Simulation summary

## InGaZnO4 (space group P2/m), Hf on In's site next to interstitial O, Ga and Zn ordered in rows, charge +2, spin 1/2, on the In site with 6 O at a mean 2.19 Å, about Cs symmetry, nucleus: In with 6 O at 2.09 to 2.27 Å, 2.98 Å from the atom with the most spin, mean of 2 alike
r²SCAN on HSE06 geometries results
remark: the isotropic part lacks core polarization
isotropic ¹¹⁵In hyperfine coupling a: -57.3 MHz
axial ¹¹⁵In hyperfine coupling b (A∥ = a + 2b): 6.48 MHz

## In-Ga-Zn oxide (amorphous, 5:1:6 metal atomic ratio), O atom (bonded to 2 In and 2 Zn; 3.66 Å from the defect) at interstitial H (charge -1; as H on metal; nearest metals In at 1.9 Å, Zn at 1.9 Å, Zn at 3.0 Å, In at 3.1 Å and In at 3.3 Å)
LAK on r²SCAN geometries results
remark: such values missed their lab check; a learned potential made the glass; usually not the lowest form at this charge
quadrupole coupling C_Q of ¹⁷O: 2.36 MHz

## glassy Ta2O5, one Ar atom, at one cell's limiting aperture, a ring window of 5 Ta and 5 O atoms, centered 0.56 Å from the closest atom of the undeformed glass, nearest contact Ar–O 2.55 Å
PBE0-D3(BJ) on r²SCAN+rVV10 geometries results
remark: not checked against measurements; a learned potential made the glass; bonds of the glass change
barrier to permeation (highest point of the easiest path through the glass, relative to the free gas): 3.21 eV
barrier to diffusion (highest point of the easiest path through the glass, relative to the lowest site): 2.85 eV

## N on O's site in amorphous In-Zn oxide (In:Zn = 2:1), at an O site originally bonded to In at 2.07 Å, In at 2.15 Å, In at 2.23 Å, In at 2.52 Å
r²SCAN results
remark: a learned potential made the glass; not checked against measurements, and a related check on crystals missed; a single hole may be bound too weakly; one site in one model
transition level below conduction band (+1/0): -0.12 eV
transition level below conduction band (0/-1): 0.15 eV
transition level above valence band (+1/0): 1.05 eV
transition level above valence band (0/-1): 0.77 eV

## cleavage of the Si-O bond in SiH(SiH3)2-OH (Si cluster model) by aqueous HF, associative pathway, 3 additional explicit waters, etchant concentration 1 mol/L
ωB97M-V/SMD//B3LYP-D4 results
remark: this method missed its lab check
Gibbs energy barrier at 25 °C (largest rise from the reactants or any minimum reached first): 59.3 kJ/mol
log10 of the Eyring rate per bond in s⁻¹ (25 °C, 1 mol/L of etchant): 2.4
log10 of the second-order Eyring rate constant per bond in L mol⁻¹ s⁻¹ (25 °C, dilute limit): 2.4

## gaseous AlH3(py), name: trihydrido(pyridine)aluminium
ωB97M-V//ωB97X-D3(BJ) results
H 1s share of the orbital emptied by vertical ionization: 68 %
Al 3p share of the orbital emptied by vertical ionization: 24 %
root-mean-square radius of the orbital emptied by vertical ionization: 1.9 Å

## Mo solute at the (11-21)[1-100] symmetrical tilt grain boundary in hcp Ru, one segregated atom for every 0.84 nm² of boundary
r²SCAN results
remark: not checked against measurements; the host has moments that may be an artifact
free-surface segregation energy from a substitutional site in bulk Ru (negative if bound) (solute at its most stable site on either fracture surface): -0.29 eV

## pristine Cu(111), reaction BuCHCH2 → C6H11* + H* (by C-H scission; BuCHCH2 = 1-hexene), 0.88 nm² supercell
rev-vdW-DF2//r²SCAN+rVV10 results
remark: not checked against measurements
reaction energy (from the separated reactants to the adsorbed products, with the surface annealed): -0.26 eV

## dissociative ionization of gaseous IrHF into IrH + F⁺ + 2 e⁻ by electron impact
B2GP-PLYP-D3(BJ)//ωB97X-D3(BJ) results
remark: not checked against measurements; a ground state's spin is unsure
thermochemical threshold energy at 0 K: 21.23 eV

## 3C-SiC (space group F-43m), point defect Mo(C)
r²SCAN results
Bader charge of the Mo atom (defect charge +2): -0.42 e
Bader charge of the Mo atom (defect charge +1): -0.57 e
Bader charge of the Mo atom (defect charge 0): -0.68 e

## gaseous CMe⁻, anion of: methylcarbon
ωB97M-V//ωB97X-D3(BJ) results
ground-state spin multiplicity: 3

## amorphous Ga2O3, O atom (bonded to 3 Ga; 2.67 Å from the defect) at an O vacancy holding one H (charge -1; as H on metal; the missing O was bonded to 4 Ga; nearest metals Ga at 1.2 Å, Ga at 1.5 Å, Ga at 3.2 Å, Ga at 3.4 Å and Ga at 3.4 Å)
LAK on r²SCAN geometries results
remark: such values missed their lab check; a learned potential made the glass; metals trap two of the electrons, and in HSE06 such forms are almost never as stable as charge +1
quadrupole coupling C_Q of ¹⁷O: 7.02 MHz

## (100)-oriented Si0.5Ge0.5 with a 2×1 surface whose dimer atoms each carry one Cl, etch step (*Ge)SiCl3 → *GeCl + SiCl2(g) (SiCl2 leaving; once the site has reacted with 2 HCl), before its 2.03 and 2.43 Å bonds break, the reacting Si has bonded neighbors Cl at 2.03, 2.03, 2.04 Å and Ge at 2.43 Å, simulation cell area 1.22 nm²
r²SCAN+rVV10 results
remark: includes the strain of a crowded layer; its k-points omit Γ, so the gap may be too wide; may include the relief of strain in an etched pit; one random arrangement of the alloy
highest occupied level of the slab (after the step, with any gaseous product gone, relative to vacuum): -6.39 eV
lowest unoccupied level of the slab (after the step, with any gaseous product gone, relative to vacuum): -4.74 eV

## substitutional Zn at a top-layer Si site of the Si-terminated C54-TiSi2(111) surface, a < b < c setting
RPBE on rescaled rev-vdW-DF2 geometries results
remark: the same calculation in rev-vdW-DF2 missed its lab check on pure metals; the clean surface is partly reconstructed
substitution energy (Zn taken from solid Zn, Si returned to solid Si): 0.38 eV
segregation energy (from the like site 4.4 Å deep, negative if this site is favored): -0.50 eV

## Si(100)-2×1:H, with a single H on every dimer atom, reaction Si-H* + MoCl5 → Si-Cl* + MoHCl4, 1.18 nm² supercell
r²SCAN+rVV10 results
Si-Cl distance at the transition state (a bond that the reaction forms): 2.50 Å
Mo-H distance at the transition state (a bond that the reaction forms): 1.89 Å
Si-H distance at the transition state (a bond that the reaction breaks): 1.65 Å
lower bound on the transition state's imaginary frequency: 73 cm-1

## periclase (MgO), point defect Pd(Mg), global-minimum configuration found for each charge state
r²SCAN results
remark: not checked against measurements
relaxation volume (charge 0): 5.8 Å³

## baddeleyite-type HfO2, point defect Bi(Hf), overall spin moment 1 μB when the defect charge is 0, 0 μB when it is -1
r²SCAN + one-dimensional multiphonon theory with HSE06 coupling results
remark: one charge is never the lowest (negative U); the host also self-traps holes; other routes probably dominate; such values missed their lab check badly, and real capture can be far faster
direct multiphonon capture cross-section at 300 K (hole capture at charge -1): 1e-17 cm²

## amorphous In-Ga-Zn oxide (In:Ga:Zn = 1:1:2), Zn atom (neighbours O at 1.87, 1.99, 2.02 and 2.03 Å; nearest metal Zn at 2.95 Å; 4.84 Å from the defect) at an O vacancy holding one H (charge 0; as H on metal; the missing O was bonded to 2 Ga and 1 Zn; nearest metals In at 1.9 Å, Zn at 2.2 Å, Ga at 2.7 Å, In at 3.0 Å and Ga at 3.1 Å)
r²SCAN results
remark: a learned potential made the glass; it may ionize in a larger cell; this form is never the stable one in HSE06
net s spin on the atom (in its PAW sphere): 0.004 electrons
net p spin on the atom (in its PAW sphere): 0.003 electrons
net d spin on the atom (in its PAW sphere): 0.003 electrons

## gas-phase ion-pair formation e⁻ + InMe2(OH) → InMe2⁺ + OH⁻ + e⁻
CCSD(T)//ωB97X-D3(BJ) results
remark: not checked against measurements
thermochemical threshold energy at 0 K: 8.12 eV

## hydroxylated α-Al2O3(0001) termination with 15.3 μ-OH/nm², surface O atom (bonded to H and 2 Al, and to Hf of the adsorbate; donating 2 H bonds to O; level with the adsorbate-free surface's top heavy atom; O-Al 1.88 to 2.03 Å, O-adsorbate Hf 2.20 Å) beside the adsorbed product of the step O-HfCl3* + H2O → O-HfCl2(OH)* + HCl (earlier: HfCl4 binds at O-H and loses Cl as HCl), coverage = 0.73/nm2
r²SCAN ΔSCF on r²SCAN+rVV10 geometries results
remark: its lab check passed, but had no case like this; the product may have lower forms
core-level O 1s binding energy (from the vacuum level of the adsorbate-free surface, calibrated to one measured line): 536.28 eV
core-level O 1s binding-energy shift (relative to the substrate's own line): 2.04 eV
initial-state part of the O 1s shift (relative to the substrate's own line): 1.60 eV
final-state (screening) part of the O 1s shift (relative to the substrate's own line): 0.44 eV

## Al_2 cluster adsorbed on Ag(111), most favorable adsorption geometry found, cluster unreacted with the surface
RPBE results
remark: the same calculation in r2SCAN+rVV10 missed its lab check
binding energy per atom against isolated adatoms (positive if bound): 0.32 eV
energy to detach one atom as an isolated adatom: 0.64 eV
energy per atom relative to the bulk metal: 0.81 eV
binding energy per atom against free atoms (positive if bound): 2.35 eV

## HfZrO4 (space group Pc), Pt on Hf's site, net spin 1 μB at charge -1 and 0 μB at charge -2, in a metastable form at charge -2
r²SCAN + one-dimensional multiphonon theory with HSE06 coupling results
remark: the host also self-traps holes; other routes probably dominate; depends on where the coupling is taken; such values missed their lab check badly, and real capture can be far faster
direct multiphonon capture cross-section at 300 K (hole capture at charge -2): 5.5e-17 cm²

## amorphous Si3N4 with 4.3 NH2 and 4.3 NH per nm², reaction [C4H7O2]* + HfCl4 → Cl* + [C4H7O2]HfCl3 at a full inhibitor layer of butanoic acid (bound by nPrCOOH + NH2* → C4H7O2* + NH3; 4.3 per nm²), 1.16 nm² cell
rev-vdW-DF2//r²SCAN+rVV10 results
remark: not checked against measurements; its edge-sharing tetrahedra may be unusually reactive; one patch of a glass that a learned potential made; the slab has a lower form
reaction energy (from the separated reactants to the adsorbed products): 0.65 eV

## anatase TiO2 supercell of 16 formula units with 2 Ti replaced by Al and 1 O vacancy, stress-free P1 structure, one SQS configuration, indexed on the ideal anatase cell with a ≤ b
PBEsol on r²SCAN+rVV10 geometries results
remark: this method missed its lab check
optical permittivity along a: 6.22
optical permittivity along b: 5.99
optical permittivity along c: 5.73

## an extra Cu atom in amorphous In2O3, Fermi level at mid-gap
PBEsol on r²SCAN geometries results
remark: not checked against measurements; a learned potential made the glass; charge or spin leaves the guest in some cells; this method may prefer other sites
most stable charge state: 1 e

## aqueous cleavage of the Si-Si bond of Si(NH2)3-SiH3 (a cluster model of silicon-rich nitride) by HF, associative pathway, 3 additional explicit waters, etchant concentration 1 mol/L
LC-ωPBE-D3(BJ)/SMD//B3LYP-D4 results
remark: this method missed its lab check
Gibbs energy of the product complex relative to the separated reactants (25 °C): -146.5 kJ/mol

## EtI adsorbed on bare Co(0001), not dissociated, surface concentration 1.19E14 cm-2
vdW-DF2 results
remark: at best metastable, as a reacted form is lower in r2SCAN+rVV10
shortest bond from adsorbate I to surface Co: 2.81 Å

## pristine TiN(100), ordered monolayer of the phosphonic acid C6H7O3P (R-PO(OH)2 → RPO3* + H2, R = phenyl), molecules packed at 4.48 per nm², 2 to a cell
rev-vdW-DF2 results
remark: this kind of calculation missed its lab check; such changes were mostly too negative
change in work function on coating: 0.46 eV

## aqueous cleavage of the Si-O bond of SiF-O at a corner of the cage Si4O6, whose other corners bear H (a cluster model of SiO2) by water, model with 3 extra explicit waters, reacting associatively in pure water
r²SCAN-D4/SMD//B3LYP-D4 results
remark: this method missed its lab check
Gibbs energy barrier at 25 °C (largest rise from the reactants or any minimum reached first): 28.6 kJ/mol
log10 of the Eyring rate per bond in s⁻¹ (25 °C, in pure water): 7.8

## electron-impact ion-pair formation from gas-phase PdOBr giving PdBr⁺ and O⁻
PBE0-D3(BJ)//ωB97X-D3(BJ) results
remark: not checked against measurements
thermochemical threshold energy at 0 K: 10.35 eV

## pristine W(110), reaction MoCl5 → MoCl4* + Cl* at a full inhibitor layer of hexafluoroacetylacetone (enol) (bound by Hhfac → C5HO2F6* + ½ H2; 2.0 per nm²), less one molecule per cell,, 1.48 nm² supercell
r²SCAN+rVV10 results
remark: not checked against measurements
reaction energy (from the separated reactants to the adsorbed products): -6.28 eV

## alpha-quartz SiO2 (space group P3221), C on Si's site next to a vacancy of Si, charge -4, C1 symmetry, local vibrational mode: the 2nd highest of 2
RPBE at r²SCAN's lattice results
remark: its lab check passed, but had no case like this; the structure may be metastable in r2SCAN; may lie within the host's longitudinal optical band
harmonic wavenumber: 1207 cm-1